[DFT (r2SCAN)] cubic Laves phase NaPt₂: states at the Fermi level per eV per atom of its element (Pt 5d) = 0.44
[DFT (r2SCAN)] Ga₂PPd₈ (space group P4/mmm, No. 123): interband ε2 (3 eV) = 12, interband ε2 (5 eV) = 5.7
[DFT (r2SCAN)] Zr4Ag5 (space group I4/mmm): absorption of a small sphere in water (400 to 700 nm) = 16 μm²/μm³, absorption of a small sphere in water (700 to 1350 nm) = 4.8 μm²/μm³
[DFT (r2SCAN)] Ba₂Mg₄Sr₃ (space group P3̄m1, No. 164): mean Bader basin volume (Ba) = 38.0 Å³, mean Bader basin volume (Sr) = 29.0 Å³, mean Bader basin volume (Mg) = 52.6 Å³
[hybrid DFT (HSE06)] Se₂Y₃ (space group P3̄m1, No. 164): sizes of the largest moments within atomic spheres (Y) = 0.10 μB
[DFT (r2SCAN)] GaSiZr₂ (space group P2₁/m, No. 11): absorption of a small sphere in water (400 to 700 nm) = 13 μm²/μm³, absorption of a small sphere in water (700 to 1350 nm) = 5.9 μm²/μm³
[r2SCAN+U] CuO₆Pt₂Rh (space group Cmmm, No. 65): electrons per atom (filled shells, Cu 3d) = 9.3, band centre from the Fermi level (filled shells, Cu 3d) = -4.04 eV, electrons per atom (filled shells, Pt 5d) = 7.7, band centre from the Fermi level (filled shells, Pt 5d) = -4.50 eV, electrons per atom (filled shells, Rh 4d) = 7.5, band centre from the Fermi level (filled shells, Rh 4d) = -2.54 eV
[DFT (r2SCAN)] Pd2BiTe (space group Pbcm): states at the Fermi level per eV per atom of its element (Pd 4d) = 0.28, states at the Fermi level per eV per atom of its element (Bi 6s) = 0.057, states at the Fermi level per eV per atom of its element (Bi 6p) = 0.45, states at the Fermi level per eV per atom of its element (Te 5s) = 0.037, states at the Fermi level per eV per atom of its element (Te 5p) = 0.55